{"formula": "amorphous Zn2SiO4 network", "case": "reaction Zn-O + CH3OH → Zn-OCH3 + H-O of one molecule with one Zn-O bond, at one 1.97 Å bond picked as typical, with the attacked Zn bonded to 4 O, and the leaving O to 1 Si and 2 Zn at angles of 117° and 130° to the bond, in the product", "xc": "r²SCAN+rVV10", "remark": "a learned potential made the glass; other bonds change too", "distance of the departing oxygen atom from the attacked zinc atom [Å]": 3.18, "r(Zn_attacked–O_molecule) [Å]": 1.94, "distance of the transferred hydrogen atom from the molecule's oxygen atom [Å]": 3.10, "r(leaving O···transferred H) [Å]": 0.99}